DFT results

crystal & symmetry & case & functional & remark & substitution energy [eV] \\
\hline
Fe-Ir-Zn compound FeIr$_{2}$Zn & P4/mmm, #123 & cadmium replacing zinc (CdZn), 1 out of 8 & DFT-r2SCAN & doubtful: it includes the strain energy of another functional's geometry & 1.12 \\
Ga2S2Se & I41md & Hg substituting for Ga, 1 in 12 & SevenNet-0 (machine-learned potential) & - & 1.63 \\
ilmenite-type zinc metastannate & - & tantalum replacing zinc (TaZn), 1 out of 8 & DFT-HSE06 & doubtful: it includes the strain energy of another functional's geometry & -0.49 \\
MgIn2Se4 & I-4 & Hg substituting for In (site 1 of 2), 1 in 10 & rVV10 & doubtful: it includes the strain energy of another functional's geometry & 1.96 \\
Mg2CdHgSe4 & P3m1 & In substituting for Cd, 1 in 4 & DFT-r2SCAN & - & 0.88 \\
orthorhombic magnesium silicon nitride & - & germanium replacing nitrogen (GeN) (site 2 of 2), 1 out of 16 & DFT-HSE06 & - & 7.01 \\
calcium copper fluoride CaCuF$_{5}$ & C2/c, #15 & yttrium replacing calcium (YCa), 1 out of 4 & r2SCAN+D3(BJ)-ATM & not the ground state; doubtful: it includes the strain energy of another functional's geometry & -4.36 \\
CoTe & P4/nmm & Au substituting for Co, 1 in 16 & DFT (LDA) & doubtful: it includes the strain energy of another functional's geometry & 0.88 \\